First-principles data

Al8SbAs7 (space group F-43m), Zr on Al's site, an ordered alloy, on the 16e site with 4 As neighbours at a mean 2.48 Å; DD-RSH-CAM; shortest Zr–As separation, defect charge +1: 2.60 angstrom; Zr off-site displacement, q = +1: 0.07 angstrom; shortest Zr–As separation, defect charge 0: 2.63 angstrom; Zr off-site displacement, q = 0: 0.03 angstrom
ordered In₀.₂₅Al₀.₇₅As (space group P4̄3m, cubic), In-site Zr, an ordered alloy; hybrid DFT (HSE06); shortest Zr–As separation, defect charge +1: 2.59 angstrom; Zr off-site displacement, q = +1: 0.02 angstrom; shortest Zr–As separation, defect charge 0: 2.62 angstrom; Zr off-site displacement, q = 0: 0.02 angstrom